First-principles data

a-Ga2O3, 108 O atoms, quenched, defect-free, sample ID 7; r2SCAN with semicore states (remark: such values missed their lab check; a learned potential made the glass); mean absolute ¹⁷O quadrupolar coupling constant C_Q over all sites 5.29 MHz; ¹⁷O QCC C_Q (mean magnitude over the 99 oxygen atoms coordinated to 3 metal centers) 5.48 MHz; ¹⁷O QCC C_Q (mean magnitude over the 7 oxygen atoms coordinated to 4 metal centers) 2.55 MHz
amorphous Ga-Zn-O with Ga:Zn = 1:5, 78 O atoms, quenched, defect-free, sample ID 6; LAK on r2SCAN geometries (remark: such values missed their lab check; a learned potential made the glass); mean absolute ¹⁷O quadrupolar coupling constant C_Q over all sites 2.72 MHz; ¹⁷O QCC C_Q (mean magnitude over the 17 oxygen atoms coordinated to 3 metal centers) 4.01 MHz; ¹⁷O QCC C_Q (mean magnitude over the 59 oxygen atoms coordinated to 4 metal centers) 2.34 MHz
amorphous indium gallium zinc oxide with an atomic ratio of In:Ga:Zn = 10:1:1, 105 O atoms, quenched, defect-free, sample ID 6; r2SCAN with semicore states (remark: such values missed their lab check; a learned potential made the glass); mean absolute ¹⁷O quadrupolar coupling constant C_Q over all sites 3.05 MHz; ¹⁷O QCC C_Q (mean magnitude over the 36 oxygen atoms coordinated to 3 metal centers) 4.27 MHz; ¹⁷O QCC C_Q (mean magnitude over the 69 oxygen atoms coordinated to 4 metal centers) 2.42 MHz
amorphous indium gallium zinc oxide with an atomic ratio of In:Ga:Zn = 5:1:6, 90 O atoms, quenched, defect-free, sample ID 6; LAK on r2SCAN geometries (remark: such values missed their lab check; a learned potential made the glass); mean absolute ¹⁷O quadrupolar coupling constant C_Q over all sites 2.73 MHz; ¹⁷O QCC C_Q (mean magnitude over the 24 oxygen atoms coordinated to 3 metal centers) 3.76 MHz; ¹⁷O QCC C_Q (mean magnitude over the 65 oxygen atoms coordinated to 4 metal centers) 2.35 MHz
amorphous In-Zn-O with In:Zn = 2:1, 96 O atoms, quenched, defect-free, sample ID 6; LAK on r2SCAN geometries (remark: such values missed their lab check; a learned potential made the glass); mean absolute ¹⁷O quadrupolar coupling constant C_Q over all sites 2.75 MHz; ¹⁷O QCC C_Q (mean magnitude over the 20 oxygen atoms coordinated to 3 metal centers) 4.15 MHz; ¹⁷O QCC C_Q (mean magnitude over the 75 oxygen atoms coordinated to 4 metal centers) 2.39 MHz
amorphous InGaZnO4 (cooled at 3 K/ps), defect-free; LAK on r2SCAN geometries (remark: such values missed their lab check; a learned potential made the glass); ¹⁷O ⟨abs(C_Q)⟩ (mean over 8 quenched cells) 3.41 MHz; mean absolute C_Q(¹⁷O), min. of 8 quenched samples 3.12 MHz; mean absolute C_Q(¹⁷O), max. of 8 quenched samples 3.59 MHz; 1σ variation of the mean ¹⁷O C_Q magnitude across 8 quenched samples 0.14 MHz; mean size of the quadrupole coupling C_Q of ⁶⁷Zn, mean over 8 quenched samples 22.0 MHz; lowest average absolute ⁶⁷Zn quadrupole coupling constant C_Q of 8 quenched models 20.9 MHz
amorphous In-Ga-O with In:Ga = 1:5, 108 O atoms, quenched, defect-free, sample ID 5; r2SCAN with semicore states (remark: such values missed their lab check; a learned potential made the glass); mean absolute ¹⁷O quadrupolar coupling constant C_Q over all sites 4.87 MHz; ¹⁷O QCC C_Q (mean magnitude over the 3 oxygen atoms coordinated to 2 metal centers) 5.15 MHz; ¹⁷O QCC C_Q (mean magnitude over the 92 oxygen atoms coordinated to 3 metal centers) 5.14 MHz; ¹⁷O QCC C_Q (mean magnitude over the 13 oxygen atoms coordinated to 4 metal centers) 2.94 MHz
amorphous In-Ga-Zn oxide (In:Ga:Zn = 1:2:1), defect-free; r2SCAN meta-GGA (remark: such values missed their lab check; a learned potential made the glass); ¹⁷O ⟨abs(C_Q)⟩ (mean over 8 quenched cells) 4.13 MHz; mean absolute C_Q(¹⁷O), min. of 8 quenched samples 3.94 MHz; mean absolute C_Q(¹⁷O), max. of 8 quenched samples 4.35 MHz; 1σ variation of the mean ¹⁷O C_Q magnitude across 8 quenched samples 0.16 MHz; mean size of the quadrupole coupling C_Q of ⁶⁷Zn, mean over 8 quenched samples 22.7 MHz; lowest average absolute ⁶⁷Zn quadrupole coupling constant C_Q of 8 quenched models 17.9 MHz
amorphous In-Zn-O with In:Zn = 1:2, 84 O atoms, quenched, defect-free, sample ID 5; r2SCAN with semicore states (remark: such values missed their lab check; a learned potential made the glass); mean absolute ¹⁷O quadrupolar coupling constant C_Q over all sites 2.53 MHz; ¹⁷O QCC C_Q (mean magnitude over the 9 oxygen atoms coordinated to 3 metal centers) 4.12 MHz; ¹⁷O QCC C_Q (mean magnitude over the 73 oxygen atoms coordinated to 4 metal centers) 2.36 MHz